| Compound | Case | Method | Remark | Result |
|---|---|---|---|---|
| TiN(111) with θ(O) = 1 at the next N sites and θ(H) = 1/3 on top of the O | reaction OH* + Hacac → acac* + H2O (Hacac = acetylacetone (enol)), 0.93 nm² surface unit cell, gas-phase pressure of 10 Pa | transition-state theory on r²SCAN+rVV10 | this method missed its lab check on sticking probabilities; a higher saddle may lie on the way | log10 of the net rate per site in s⁻¹, ignoring competing reactions (150 °C) -24.6; log10 of the net rate per site in s⁻¹, ignoring competing reactions (250 °C) -20.0; log10 of the net rate per site in s⁻¹, ignoring competing reactions (350 °C) -16.9; log10 of the net rate per site in s⁻¹, ignoring competing reactions (450 °C) -14.6 |
| bare Ru(0001) | reaction RuCp2 → C10H9Ru* + H* (by C-H scission; RuCp2 = bis(cyclopentadienyl)ruthenium) at a full inhibitor layer of pyridine (bound by pyridine → pyridine*; 2.5 per nm²), less one molecule per cell,, 1.57 nm² cell, gas at 10 Pa | transition-state theory on rev-vdW-DF2//r²SCAN+rVV10 | not checked against measurements; assumes that the H is carried off; from a constrained structure, not a true saddle; with estimated vibrations | log10 of the net rate per site in s⁻¹, ignoring competing reactions (150 °C) 4.2; log10 of the net rate per site in s⁻¹, ignoring competing reactions (250 °C) 4.1; log10 of the net rate per site in s⁻¹, ignoring competing reactions (350 °C) 3.9 |
| hydroxylated m-ZrO2(-111) with 4.5 bridging OH/nm² | reaction O-H* + Zr(NMe2)4 → O-Zr(NMe2)3* + HNMe2 (Zr(NMe2)4 = tetrakis(dimethylamido)zirconium) at a full inhibitor layer of acetic acid (bound by AcOH + OH* → C2H3O2* + H2O; 4.5 per nm²), less one molecule per cell,, 1.33 nm² surface unit cell, gas-phase pressure of 10 Pa | transition-state theory on ωB97M-V//r²SCAN+rVV10 | not checked against measurements; an unconfirmed saddle; with estimated vibrations | log10 of the net rate per site in s⁻¹, ignoring competing reactions (150 °C) 4.2; log10 of the net rate per site in s⁻¹, ignoring competing reactions (250 °C) 4.1; log10 of the net rate per site in s⁻¹, ignoring competing reactions (350 °C) 3.7 |
| non-crystalline Si3N4 with 4.3 surface NH2 and 4.3 surface NH per square nanometer | reaction N-H* + HfCp2Me2 → N-Hf(C5H5)2Me* + CH4 (HfCp2Me2 = bis(cyclopentadienyl)dimethylhafnium) at a full inhibitor layer of acetic acid (bound by AcOH + NH2* → C2H3O2* + NH3; 4.3 per nm²), less one molecule per cell,, 1.16 nm² surface unit cell, gas-phase pressure of 10 Pa | transition-state theory on r²SCAN+rVV10 | not checked against measurements; its edge-sharing tetrahedra may be unusually reactive; one patch of a glass that a learned potential made; the slab has a lower form; with estimated vibrations | log10 of the net rate per site in s⁻¹, ignoring competing reactions (150 °C) -11.7; log10 of the net rate per site in s⁻¹, ignoring competing reactions (250 °C) -10.1; log10 of the net rate per site in s⁻¹, ignoring competing reactions (350 °C) -9.0 |
| amorphous HfO2 with 6.7 OH per nm², carrying the product of O-H* + RuO4 → O-RuO3(OH)* | reaction RuO3(OH)* + H2 → (RuO3(OH)·H2)* (with its H-H bond parted), 1.19 nm² surface unit cell, gas-phase pressure of 10 Pa | transition-state theory on rev-vdW-DF2//r²SCAN+rVV10 | not checked against measurements; one patch of a glass that a learned potential made | log10 of the net rate per site in s⁻¹, ignoring competing reactions (150 °C) 1.6; log10 of the net rate per site in s⁻¹, ignoring competing reactions (250 °C) 1.9; log10 of the net rate per site in s⁻¹, ignoring competing reactions (350 °C) 2.1; log10 of the net rate per site in s⁻¹, ignoring competing reactions (450 °C) 2.2 |
| amorphous WO3 with 4.1 OH per nm² (a model of tungsten's native oxide) | reaction [C4H9O3P]H* + MoCl5 → [C4H9O3P]MoCl4* + HCl at a full inhibitor layer of butylphosphonic acid (bound by BuPO3H2 + OH* → PC4H10O3* + H2O; 1.4 per nm²), less one molecule per cell,, 1.46 nm² cell, gas at 10 Pa | transition-state theory on r²SCAN+rVV10 | not checked against measurements; from a constrained structure, not a true saddle; one patch of a glass that a learned potential made; the true top may be higher; with estimated vibrations | log10 of the net rate per site in s⁻¹, ignoring competing reactions (250 °C) 3.1; log10 of the net rate per site in s⁻¹, ignoring competing reactions (400 °C) 2.2; log10 of the net rate per site in s⁻¹, ignoring competing reactions (550 °C) 1.7 |
| a-Al2O3 with an OH site density of 7.2 sites/nm² | reaction O-[C6H15Si]* + MoO2Cl2 → O-MoOCl2(O[C6H15Si])* at a full inhibitor layer of butyl(dimethylamino)dimethylsilane (bound by SiMe2(nBu)(NMe2) + H* → SiC6H15* + C2H7N; 2.7 per nm²), less one molecule per cell,, 1.11 nm² surface unit cell, gas-phase pressure of 10 Pa | transition-state theory on optB88-vdW//r²SCAN+rVV10 | not checked against measurements; an unconfirmed saddle; one patch of a glass that a learned potential made; the product can fall back, so it assumes a further step that takes 1 s; the reference layer relaxed to a lower form; the slab has a lower form; with estimated vibrations | log10 of the net rate per site in s⁻¹, ignoring competing reactions (250 °C) -3.7; log10 of the net rate per site in s⁻¹, ignoring competing reactions (400 °C) -5.1; log10 of the net rate per site in s⁻¹, ignoring competing reactions (550 °C) -6.8 |
| amorphous TiO2 with 4.1 OH per nm² plus the O-MoOF3* groups left by O-H* + MoOF4 → O-MoOF3* + HF | reaction MoOF3* + H2 → MoHF3(OH)*, 1.46 nm² surface unit cell, gas-phase pressure of 10 Pa | transition-state theory on HSE06-D3(BJ)//r²SCAN+rVV10 | not checked against measurements; one patch of a glass that a learned potential made; the product can fall back, so it assumes a further step that takes 1 s; the reference surface relaxed to a lower form; with estimated vibrations | log10 of the net rate per site in s⁻¹, ignoring competing reactions (150 °C) -22.4; log10 of the net rate per site in s⁻¹, ignoring competing reactions (250 °C) -20.4; log10 of the net rate per site in s⁻¹, ignoring competing reactions (350 °C) -19.0; log10 of the net rate per site in s⁻¹, ignoring competing reactions (450 °C) -18.0 |
| a-SiO2 with an OH site density of 4.1 sites/nm² | reaction [C4H10O3P]* + Mo(cht)(CO)3 → [C4H10O3P]Mo(cht)(CO)2* + CO (Mo(cht)(CO)3 = tricarbonyl(cycloheptatriene)molybdenum) at a full inhibitor layer of butylphosphonic acid (bound by BuPO3H2 + OH* → PC4H10O3* + H2O; 3.4 per nm²), 1.45 nm² surface unit cell, gas-phase pressure of 10 Pa | transition-state theory on HSE06-D3(BJ)//r²SCAN+rVV10 | not checked against measurements; a spectator ligand has slipped on or left its metal; an unconfirmed saddle; one patch of a glass that a learned potential made; the separated products may be too high; the slab has a lower form; with estimated vibrations | log10 of the net rate per site in s⁻¹, ignoring competing reactions (150 °C) -16.5; log10 of the net rate per site in s⁻¹, ignoring competing reactions (250 °C) -13.3; log10 of the net rate per site in s⁻¹, ignoring competing reactions (350 °C) -11.1 |
| Cu2O(100) with 5.6 bridging OH/nm² (model of native copper oxide) | reaction O-[C4H12NSi]* + HfCl4 → O-HfCl3* + [C4H12NSi]Cl at a full inhibitor layer of bis(dimethylamino)dimethylsilane (bound by SiMe2(NMe2)2 + H* → SiC4H12N* + C2H7N; 1.4 per nm²), 1.43 nm² surface unit cell, gas-phase pressure of 10 Pa | transition-state theory on optB88-vdW//r²SCAN+rVV10 | not checked against measurements; with estimated vibrations | log10 of the net rate per site in s⁻¹, ignoring competing reactions (150 °C) -10.9; log10 of the net rate per site in s⁻¹, ignoring competing reactions (250 °C) -6.5; log10 of the net rate per site in s⁻¹, ignoring competing reactions (350 °C) -5.0 |
| bare Cu(111) | reaction HfCp(NMe2)3 → C11H22HfN3* + H* (by C-H scission; HfCp(NMe2)3 = (cyclopentadienyl)tris(dimethylamido)hafnium) at a full inhibitor layer of ethanol (bound by EtOH → C2H5O* + ½ H2; 4.7 per nm²), less one molecule per cell,, 1.48 nm² cell, gas at 10 Pa | transition-state theory on optB88-vdW//r²SCAN+rVV10 | not checked against measurements; assumes that the H is carried off; the inhibitors move aside, over an unknown barrier; with estimated vibrations | log10 of the net rate per site in s⁻¹, ignoring competing reactions (150 °C) -5.4; log10 of the net rate per site in s⁻¹, ignoring competing reactions (250 °C) -4.9; log10 of the net rate per site in s⁻¹, ignoring competing reactions (350 °C) -4.5 |
| bare C54-TiSi2(001) | reaction MoO2Cl2 → MoO2Cl* + Cl* at a full inhibitor layer of acetic acid (bound by AcOH → C2H3O2* + H*; 3.2 per nm²), less one molecule per cell,, 1.57 nm² cell, gas at 10 Pa | transition-state theory on r²SCAN+rVV10 | not checked against measurements; the product can fall back, so it assumes a further step that takes 1 s; the slab has a lower form; with estimated vibrations | log10 of the net rate per site in s⁻¹, ignoring competing reactions (250 °C) 3.9; log10 of the net rate per site in s⁻¹, ignoring competing reactions (400 °C) 3.2; log10 of the net rate per site in s⁻¹, ignoring competing reactions (550 °C) 2.6 |
| bare W(110) | reaction MoO2Cl2 → MoOCl2* + O* at a full inhibitor layer of acetic acid (bound by AcOH → C2H3O2* + ½ H2; 7.4 per nm²), 1.48 nm² cell, gas at 10 Pa | transition-state theory on r²SCAN+rVV10 | not checked against measurements; from a constrained structure, not a true saddle; the adsorbed precursor is ionized, so this holds only at about one per cell; the inhibitors move aside, over an unknown barrier; the product can fall back, so it assumes a further step that takes 1 s; the top may be a constrained point on the way into the layer; with estimated vibrations | log10 of the net rate per site in s⁻¹, ignoring competing reactions (250 °C) -20.1; log10 of the net rate per site in s⁻¹, ignoring competing reactions (400 °C) -18.8; log10 of the net rate per site in s⁻¹, ignoring competing reactions (550 °C) -17.9 |
| clean Pt(111) | reaction [C5H6O2]H* + MoCl5 → [C5H6O2]MoCl4* + HCl at a full inhibitor layer of acetylacetone (enol) (bound by Hacac → C5H7O2* + ½ H2; 2.4 per nm²), 1.67 nm² surface unit cell, gas-phase pressure of 10 Pa | transition-state theory on optB88-vdW//r²SCAN+rVV10 | not checked against measurements; with estimated vibrations | log10 of the net rate per site in s⁻¹, ignoring competing reactions (250 °C) -0.5; log10 of the net rate per site in s⁻¹, ignoring competing reactions (400 °C) -0.7; log10 of the net rate per site in s⁻¹, ignoring competing reactions (550 °C) -0.7 |
| amorphous Ta2O5 with 4.7 OH per nm² | reaction Mo(PhEt)2 → Mo(PhEt)* + PhEt (Mo(PhEt)2 = bis(ethylbenzene)molybdenum), 1.27 nm² cell, gas at 10 Pa | transition-state theory on rev-vdW-DF2//r²SCAN+rVV10 | this method missed its lab check on sticking probabilities; a lower path may exist; crowded by its periodic images; from a constrained structure, not a true saddle; one patch of a glass that a learned potential made; the slab has a lower form; with estimated vibrations | log10 of the net rate per site in s⁻¹, ignoring competing reactions (150 °C) -17.6; log10 of the net rate per site in s⁻¹, ignoring competing reactions (250 °C) -14.6; log10 of the net rate per site in s⁻¹, ignoring competing reactions (350 °C) -12.6; log10 of the net rate per site in s⁻¹, ignoring competing reactions (450 °C) -11.1 |
| bare Mo(110) | reaction PhPO3H2 → C6H6O3P* + H* (by C-H scission; PhPO3H2 = phenylphosphonic acid), 1.12 nm² cell, gas at 10 Pa | transition-state theory on rev-vdW-DF2//r²SCAN+rVV10 | this method missed its lab check on sticking probabilities; assumes that the H is carried off; with estimated vibrations | log10 of the net rate per site in s⁻¹, ignoring competing reactions (150 °C) 4.1; log10 of the net rate per site in s⁻¹, ignoring competing reactions (250 °C) 4.3; log10 of the net rate per site in s⁻¹, ignoring competing reactions (350 °C) 4.2; log10 of the net rate per site in s⁻¹, ignoring competing reactions (450 °C) 4.2 |
| Si0.5Ge0.5(100)-(2×1), with one Cl on each dimer atom | reaction PCl3 → PCl2* + Cl* (opening one of the surface's Si-Ge bonds), 1.22 nm² cell, gas at 10 Pa | transition-state theory on rev-vdW-DF2//r²SCAN+rVV10 | this method missed its lab check on sticking probabilities; one random arrangement of the alloy; the product can fall back, so it assumes a further step that takes 1 s | log10 of the net rate per site in s⁻¹, ignoring competing reactions (150 °C) -21.9; log10 of the net rate per site in s⁻¹, ignoring competing reactions (250 °C) -20.2; log10 of the net rate per site in s⁻¹, ignoring competing reactions (350 °C) -19.0; log10 of the net rate per site in s⁻¹, ignoring competing reactions (450 °C) -18.2 |